DFT results

Calculations on a neutral cobalt antisite on the nickel site in cobalt nickel silicide (CoNiSi4) (P4/mmm, #123) (supercell of 24 atoms) with DFT (PBE) yield a DOS within ~0.4 eV of EF of 0.225 states/eV per atom.